DFT results

1. Ga5SbAs4 (space group R3m): PET-OMat-S (machine-learned potential) isotropic shear modulus μ (Hill approximation) 35.53 GPa, polycrystalline Young's modulus (Hill) 87.81 GPa, elastic modulus C11 107.3 GPa, elastic modulus C12 31.91 GPa, elastic modulus C13 25.80 GPa, elastic modulus C33 117.2 GPa
2. magnesium oxide: PBEsol isotropic shear modulus μ (Hill approximation) 127.6 GPa, polycrystalline Young's modulus (Hill) 302.8 GPa, Poisson's ratio (Voigt–Reuss–Hill average) 0.187, longitudinal sound velocity v_l (polycrystalline) 9.608 km s⁻¹, polycrystalline shear wave velocity 5.962 km s⁻¹, Debye temperature (elastic) 929.7 K; vs experiment: shear modulus = 130.8 GPa (periclase, single crystal, 298 K, Hill average from single-crystal moduli), Young's modulus = 320 GPa (cubic), Poisson's ratio = 0.18 (rock salt, 293 K), longitudinal speed of sound = 9.7 km/s (periclase, 298 K, VRH aggregate from single-crystal moduli), transverse speed of sound = 5.76 km/s (293 K), Debye temperature = 946 K (calorimetric, low-temperature limit)
3. TaMoCSi (space group R3m): PET-MAD-S 1.6 (machine-learned potential) isotropic shear modulus μ (Hill approximation) 90.18 GPa, polycrystalline Young's modulus (Hill) 236.6 GPa, elastic modulus C11 292.8 GPa, elastic modulus C12 137.0 GPa, elastic modulus C13 168.2 GPa, elastic modulus C33 382.2 GPa
4. B2NP (space group R3m): LDA isotropic shear modulus μ (Hill approximation) 196.1 GPa, polycrystalline Young's modulus (Hill) 458.8 GPa, elastic modulus C11 466.2 GPa, elastic modulus C12 99.38 GPa, elastic modulus C13 82.43 GPa, elastic modulus C33 637.0 GPa
5. cubic silver oxide (space group Pn-3m): SevenNet-0 (machine-learned potential) isotropic shear modulus μ (Hill approximation) 3.66 GPa, polycrystalline Young's modulus (Hill) 10.76 GPa, elastic modulus C11 62.50 GPa, elastic modulus C12 56.53 GPa, elastic modulus C44 4.20 GPa, Poisson's ratio (Voigt–Reuss–Hill average) 0.469
6. mercury zinc sulfide HgZnS2 (space group R3m): Stillinger-Weber (force field) isotropic shear modulus μ (Hill approximation) 28.25 GPa, polycrystalline Young's modulus (Hill) 76.45 GPa, elastic modulus C11 131.5 GPa, elastic modulus C12 66.23 GPa, elastic modulus C13 63.92 GPa, elastic modulus C33 130.1 GPa
7. molybdenum palladium germanide MoPdGe (space group P-62m): PET-OMAD-S (machine-learned potential) isotropic shear modulus μ (Hill approximation) 76.09 GPa, polycrystalline Young's modulus (Hill) 203.4 GPa, elastic modulus C11 297.6 GPa, elastic modulus C12 155.8 GPa, elastic modulus C13 171.4 GPa, elastic modulus C33 278.4 GPa
8. La4SbP3 (space group Pm-3m): PET-MAD-S 1.6 (machine-learned potential) isotropic shear modulus μ (Hill approximation) 42.77 GPa, polycrystalline Young's modulus (Hill) 103.3 GPa, elastic modulus C11 150.0 GPa, elastic modulus C12 13.15 GPa, elastic modulus C44 30.92 GPa, Poisson's ratio (Voigt–Reuss–Hill average) 0.207